- Cd1 Se2 Zn1(11-20) surface (#160), 6.2 Å thick film: HSE06@PBE ionisation energy 6.25 eV
- Au3 In1 (#59), Cd_In, x_Cd = 25%: revTPSS density of electronic states g(E) within roughly 0.4 eV on either side of the Fermi level 0.309 states/eV per atom
- Cd1 Pb1 S1 Se1 (#156): r²SCAN lattice parameter along the a axis 4.064 Å, c 6.996 Å, D_calc 7.145 g/cm^3, average nearest-neighbor distance ⟨d_NN⟩ 2.855 Å, shortest interatomic distance d_min 2.751 Å
- Cd3Hg3Se2Te4 (P3m1), Ga substituting for Cd (next to 3 Se and 1 Te), 1 in 9: PBEsol lattice parameter along the a axis 4.509 Å, c 21.95 Å, ⟨d_NN⟩ (dopant site, 4-fold coordination) 2.632 Å, ΔV/V (per-atom volumes) -0.240 %
- Ni2 Sc2 Sn1(100) surface (#127), 10.7 Å thick film: PBE average nearest-neighbor distance ⟨d_NN⟩ 2.598 Å, geometric slab thickness excluding atomic radii 9.150 Å, shortest interatomic distance d_min 2.483 Å
- Pd2AsP3 (P1): PET-OMat-S (machine-learned potential) bulk modulus 100 GPa
- Ag2 Ba1 Hf1 O4(010) surface (#12), 5.1 Å thick film: PBEsol ionisation energy 4.04 eV
- Mn1 Sb1, film with its surfaces parallel to the (10-10) planes, slab thickness of about 10 Å: WC density of electronic states g(E) within roughly 0.2 eV on either side of the Fermi level 0.638 states/eV per atom, electron spin polarization in an energy window around E_F 8.01 %, maximum local spin moment 3.213 μB
- In1 N5 Sc3 Y1(110) surface (#107), 6.9 Å thick film: LDA (remark: doubtful: it includes the strain energy of another functional's geometry) surface energy σ 1.24 J/m²
- Ga1 In1 Sb2 (#1), neutral V_Sb (next to 2 Ga and 2 In), cell size N_atoms = 36: r²SCAN average outward movement of the atoms coordinating the defect site -0.315 Å, largest host-atom relaxation distance 1.132 Å
- Hf1 S4 Sn1 (#74), neutral H_i, 24-atom cell, chemical potentials of the pure elements: PET-OMat-S+D3(BJ) (machine-learned potential) formation energy E_f -0.03 eV
- Zr3TiN4 (P4/mmm), Cl substituting for N (next to 1 Ti and 5 Zr), 1 in 16: r²SCAN density of electronic states g(E) within roughly 0.4 eV on either side of the Fermi level 0.387 states/eV per atom
- InP, (110) film, about 8 Å thick: HSE06 theoretical VBM–CBM gap 1.93 eV
- Al1 As6 Ga5 (#156), neutral As_Ga (site 5 of 5), cell size N_atoms = 36: r²SCAN average outward movement of the atoms coordinating the defect site 0.141 Å, largest host-atom relaxation distance 0.202 Å
- Cd1 Te2 Zn1 (#122): bond-order (force field) average volume per atom 30.5 Å^3/atom
- Hf1 N3 Ti2 (#139), vanadium on the Hf site, 1 out of 5: PBE density of electronic states g(E) within roughly 0.4 eV on either side of the Fermi level 0.418 states/eV per atom